First-principles data

compound & case & theory & remark & IR intensity per cell with the field normal to the surface [km/mol] \\
\hline
low-cristobalite SiO$_{2}$(101) (single-silanol coverage: 4.9 nm⁻²) & band of the O-H stretch of hydrogen-bonded OH bonded to Si (the lower in wavenumber of 2 such; one mode per cell) at the reacting site after the step Hf-O-H* + ZnEt2 → Hf-O-ZnEt* + C2H6 (earlier: HfCl4 binds at O-H and loses Cl as HCl, then H2O replaces the grafted group's Cl with OH, releasing HCl (three times)), cell covering 1.6 square nanometres & DFT (PBEsol) & not checked against measurements; another conformer than in r2SCAN+rVV10; the product may have lower forms & 480 \\